Calculations on Ba4C4BrCl (space group C2, no. 5) with GGA-PBEsol yield a formation energy referenced to the C2/c phases of Ba2C2Br and Ba2C2Cl of 1.963 meV/atom. Calculations on In2GaAlO6 (space group P1) with r²SCAN yield an atomic volume of 11.7 Å^3/atom. Calculations on a (11-20)-oriented surface of IrF3 (space group R-3c, no. 167) (12.4 Å film) with HSE yield an E_vac − E_CBM of 5.66 eV. With HSE, we obtain for a (0001) film of Rh2Co (about 13 Å thick ({111} on the underlying cubic axes)) a calculated band gap of 0.00 eV. Calculations on a (101)-oriented surface of In2Ti4Hf2C (space group I4/mmm, no. 139) (9.8 Å film) with HSE yield a density of electronic states g(E) within roughly 0.2 eV on either side of the Fermi level of 0.758 states/eV per atom. Calculations on GaAgSc (space group Immm, no. 71) with BEEF-vdW yield a density of electronic states g(E) within roughly 0.2 eV on either side of the Fermi level of 0.735 states/eV per atom. Calculations on a neutral Hg monovacancy (VHg) in ZnHgSTe (space group I2_12_12_1, no. 24) (32-atom cell) with HSE yield a mean radial shift ⟨Δr⟩ of the defect's first neighbours (negative if inward) of -0.365 Å and a maximum host-atom displacement of 0.867 Å. Calculations on W replacing Mo (WMo) in ordered Ta0.5Nb0.5Mo (space group P4/mmm, no. 123) (6.25% W) with HSE yield a density of electronic states g(E) within roughly 0.4 eV on either side of the Fermi level of 0.591 states/eV per atom. Calculations on a (110) surface slab of AgAuYMg (about 7 Å thick, with Hg for the outermost Ag) with r²SCAN yield a calculated band gap of 0.00 eV. With HSE, we obtain for a (001)-oriented surface of Nb2Ti5 (space group C2/c, no. 15) (5.4 Å film) (remark: doubtful: the cells may differ in a second way, such as a distortion that only some of them made, so their differences needn't come from the stated change) a WF of 3.52 eV. Calculations on a (11-20)-oriented surface of Ti2Zr2CN3 (space group R3m, no. 160) (6.3 Å film) with GGA-PBEsol yield a surface energy of 3.01 J/m2. With vdW-DF3-opt1, we obtain for half-Heusler IrTiAs (space group F-43m, no. 216) a directionally averaged hole effective mass (harmonic mean) of 0.392 m₀. With WC, we obtain for a neutral Ge-on-Rh antisite in SrRhIrGe2 (space group I-4m2) (25-atom cell) a density of electronic states g(E) within roughly 0.4 eV on either side of the Fermi level of 0.389 states/eV per atom. With rVV10, we obtain for a sheet of BiSbTe3 (space group Pmn21) (1 layer) a VBM depth below vacuum of 5.20 eV. Calculations on ordered RbI1.75Cl0.25 (space group Amm2, no. 38) with r2SCAN+rVV10 yield an atomic volume of 46.0 Å^3/atom. Calculations on Hf2Be17 (space group R-3m, no. 166) with EV93 yield a density of electronic states g(E) within roughly 0.4 eV on either side of the Fermi level of 0.156 states/eV per atom.